Simulation summary

Compound & Method & Remark & Diffusion activation energy along [3$\bar{2}$$\bar{1}$], including any defect formation [eV] & Diffusion activation energy along [14$\bar{5}$], including any defect formation [eV] & Activation energy difference relative to bulk diffusion, along the easiest direction [eV] \\
\hline
Cu self-diffusion along the Σ7 (111) twist grain boundary in fcc Cu & RPBE & the same calculation in r2SCAN missed its lab check & 1.21 & 1.21 & -0.48 \\